Simulation summary

Q: What does MACE-MPA-0 (machine-learned potential) give for NbSiAs (space group P4/nmm) (+2% biaxial strain in the (001) plane, other dimensions held)?
A: The energy relative to the unstrained cell is 18.87 meV/atom and the mean in-plane stress, positive in tension is 8.999 GPa.

Task: estimate the PET-OMat-S (machine-learned potential) result for wurtzite zinc(II) sulfide (space group P6$_3$mc) (-3% uniaxial strain along [0001]).
Answer: energy relative to the unstrained cell 7.119 meV/atom and uniaxial stress, positive in tension -3.637 GPa

Task: estimate the non-SCC DFTB (tight binding) result for alpha-quartz silicon dioxide (+1.2% uniaxial strain along [0001]).
Answer: energy relative to the unstrained cell 0.350 meV/atom and uniaxial stress, positive in tension 0.788 GPa

Q: What does PET-OMAD-S (machine-learned potential) give for TiSi2C3 (space group I-4m2) (+1% biaxial strain in the (001) plane, other dimensions held)?
A: The energy relative to the unstrained cell is 3.018 meV/atom and the mean in-plane stress, positive in tension is 4.226 GPa.

Task: estimate the DFT (PBEsol) result for fluorite-type PtGa2 (space group Fm-3m) (-3% biaxial strain in the (110) plane, other dimensions held) (remark: doubtful).
Answer: energy relative to the unstrained cell 30.55 meV/atom

Q: What does DFT (PBEsol) give for Heusler LiPd$_2$Ge (space group Fm-3m) (-3% uniaxial strain along [001]) (remark: doubtful)?
A: The energy relative to the unstrained cell is -0.750 meV/atom.

Task: estimate the MACE-MPA-0 (machine-learned potential) result for tetragonal rutile stannic oxide (-1.5% biaxial strain in the (001) plane, other dimensions held).
Answer: energy relative to the unstrained cell 6.612 meV/atom and mean in-plane stress, positive in tension -5.883 GPa

Q: What does MEAM (force field) give for wurtzite aluminium nitride (space group P6$_3$mc) (-2.25% uniaxial strain along [11-20], other dimensions held)?
A: The energy relative to the unstrained cell is 5.720 meV/atom and the uniaxial stress, positive in tension is -8.066 GPa.

Task: estimate the PET-MAD-S 1.6+D3(BJ) (machine-learned potential) result for rhombohedral GaBP$_2$ (space group R3m) (+3% biaxial strain in the (0001) plane).
Answer: energy relative to the unstrained cell 20.12 meV/atom and mean in-plane stress, positive in tension 6.614 GPa

Q: What does MACE-MPA-0 (machine-learned potential) give for NaCl-type barium monotelluride (+1% biaxial strain in the (001) plane)?
A: The energy relative to the unstrained cell is 2.140 meV/atom and the mean in-plane stress, positive in tension is 0.753 GPa.

Task: estimate the PET-OMAD-S (machine-learned potential) result for GeC (space group R-3m) (+2.4% uniaxial strain along [0001]).
Answer: energy relative to the unstrained cell 10.03 meV/atom and uniaxial stress, positive in tension 9.550 GPa

Task: estimate the PET-OMat-S (machine-learned potential) result for tetragonal ordered In$_{0.5}$Al$_{0.5}$P (space group P-4m2) (-3.6% uniaxial strain along [100]).
Answer: energy relative to the unstrained cell 10.19 meV/atom and uniaxial stress, positive in tension -3.930 GPa

Task: estimate the MACE-MPA-0 (machine-learned potential) result for tetragonal Ti$_2$Cd intermetallic (space group I4/mmm) (+1.6% biaxial strain in the (001) plane, other dimensions held).
Answer: energy relative to the unstrained cell 6.078 meV/atom and mean in-plane stress, positive in tension 3.179 GPa

Q: What does PET-OMAD-S (machine-learned potential) give for fcc aluminium (-0.5% biaxial strain in the (110) plane)?
A: The energy relative to the unstrained cell is 0.368 meV/atom and the mean in-plane stress, positive in tension is -0.733 GPa.

Task: estimate the r2SCAN+SOC result for LaAuGe (space group P63mc) (+0.75% biaxial strain in the (0001) plane).
Answer: energy relative to the unstrained cell 1.241 meV/atom and mean in-plane stress, positive in tension 1.222 GPa

Task: estimate the CHGNet 0.3.0 (machine-learned potential) result for tetragonal GaAl$_2$N$_3$ (gallium aluminum nitride) (space group I4/mmm) (-0.75% biaxial strain in the (100) plane).
Answer: energy relative to the unstrained cell 1.552 meV/atom and mean in-plane stress, positive in tension -3.678 GPa